Computed values

Task: estimate the ωB97M-V/SMD//B3LYP-D4 with no outer waters result for the aqueous species La(SO4)2(H2O)7⁻ (capped square antiprismatic, singlet, ligand bound by 2 sulfuryl O; ligand, in any protonation state: sulfate).
Answer: lowest Wiberg bond order from La to the ligand's sulfuryl O 0.34, highest Wiberg bond order from La to the ligand's sulfuryl O 0.37, smallest Wiberg bond order among the La–OH2 bonds 0.23 and WBI_max(La–OH₂) 0.25